Computed values

Q: What does HSE06 give for Ti2Pt2InSb (#122)?
A: The 50th-percentile optical transition energy is 3.446 eV.

Q: What does PBEsol give for a substitutional W impurity at the Mo site (site 3 of 3) in Mo7CrN8 (#156) (1-in-14 replacement)?
A: The substitution energy is 0.30 eV.

Task: estimate the HSE06 result for BiLaO3 (#161).
Answer: E_form -2.36 eV/atom

Task: estimate the r2SCAN result for W substituting for Ti in Ti2Ga (I4/mmm) (1 in 18).
Answer: lattice constant a 3.222 Å, unit-cell parameter c 9.283 Å, ⟨d⟩ from the doped site to its 14 NNs 2.928 Å and ΔV_atom/V_atom -0.663 %

Task: estimate the LDA result for the (11-20) surface of TiMo2SiC4 (P3m1) (8.3 Å film) (remark: doubtful: the gap is so narrow that the bands may be crossed or inverted).
Answer: calculated bandgap energy 0.10 eV

Task: estimate the vdW-DF-C09 result for the (110) face of Fe2CoPd3 (#123) (t_film = 5.6 Å).
Answer: N(E) within ~0.2 eV of EF 1.317 states/eV per atom and largest on-site spin moment 3.207 Bohr magnetons

Q: What does MACE-MPA-0 (machine-learned potential) give for Zr2FeIn (P4/mmm)?
A: The elastic constant C44 is 19.25 GPa and the polycrystalline Poisson's ratio ν (Hill average) is 0.384.

Q: What does r2SCAN give for the (100) face of Rb2CrCl4 (#139) (t_film = 9.9 Å)?
A: The calculated bandgap energy is 0.00 eV.

Task: estimate the PBEsol+SOC result for LiDySe2 (#166).
Answer: total magnetic moment per atom 1.23 Bohr magnetons per atom

Task: estimate the r2SCAN result for the (010) face of InGaAl2N4 (#12) (t_film = 6.0 Å).
Answer: mean nearest-neighbour distance 1.933 Å, geometric slab thickness excluding atomic radii 4.715 Å and smallest interatomic separation 1.875 Å

Task: estimate the vdW-DF-cx result for Ba2CaTi3F18 (#71) (remark: doubtful: it includes the strain energy of another functional's geometry).
Answer: ΔH_mix relative to BaTiF6 (Fm-3m) and CaTiF6 (Fm-3m) 9.856 meV atom⁻¹

Task: estimate the PBEsol result for Ag4Al3GaTe8 (#1).
Answer: calculated bandgap energy 0.66 eV

Task: estimate the r2SCAN result for a substitutional Li impurity at the Zn site in Hf2Co2Pt2ZnAl (#115) (1-in-4 replacement).
Answer: N(E) within ~0.4 eV of EF 0.250 states/eV per atom, spin polarisation in the vicinity of the Fermi level 86.26 %, net spin magnetic moment per cell 11 Bohr magnetons and largest on-site spin moment 1.497 Bohr magnetons

Q: What does SCAN give for a substitutional H impurity at the O site (next to 1 Ge and 2 Si) in GeSiO4 (#65) (1-in-16 replacement) (remark: doubtful: it includes the strain energy of another functional's geometry)?
A: The substitution energy is 6.72 eV.

Task: estimate the r2SCAN result for LaThPt4Si4 (#12).
Answer: lattice constant a 6.043 Å, unit cell dimension b 9.917 Å and unit-cell parameter c 6.053 Å

Q: What does LDA give for Nb2Rh2AsP (#11) (remark: doubtful: it includes the strain energy of another functional's geometry)?
A: The ΔH_mix relative to NbRhP (Pnma) and NbRhAs (Pnma) is -1.396 meV atom⁻¹.

Q: What does BEEF-vdW give for TiSi (#65)?
A: The N(E) within ~0.4 eV of EF is 0.621 states/eV per atom.

Q: What does optB88-vdW give for V substituting for Si in Hf5Si3 (P63/mcm) (1 in 12) (remark: doubtful: it includes the strain energy of another functional's geometry)?
A: The substitution energy is 2.51 eV.

Q: What does rev-vdW-DF2 give for a (10-10) film of Cs2CaCdI6 (about 7 Å thick, with Br for the outermost I)?
A: The IP is 5.51 eV.

Q: What does vdW-DF-cx give for a neutral Ca vacancy in CaLaAl2Si2 (#164) (relative to the pure elements, supercell of 24 atoms) (remark: doubtful: it includes the strain energy of another functional's geometry)?
A: The E_f is 3.23 eV.

Q: What does r2SCAN give for a substitutional B impurity at the Al site (site 3 of 3) in In2Ga2Al3N7 (#8) (1-in-6 replacement)?
A: The substitution energy is 2.89 eV.

Q: What does HSE06 give for Sr2TeBr2 (#164)?
A: The lattice constant a is 4.696 Å, the unit-cell parameter c is 10.04 Å, the crystallographic density Dx is 4.007 g/cm³, the mean nearest-neighbour distance is 3.133 Å and the smallest interatomic separation is 3.080 Å.

Q: What does PET-OMat-S (machine-learned potential) give for Ti2CrMnO8 (#8)?
A: The bulk modulus B0 is 164 GPa.

Task: estimate the PBEsol result for AgCuIn2Te4 (#121).
Answer: G_Hill 17.05 GPa, Young's modulus (Voigt–Reuss–Hill average) 45.71 GPa, elastic constant C11 61.83 GPa, elastic constant C12 40.80 GPa, elastic constant C13 40.75 GPa and elastic constant C33 61.35 GPa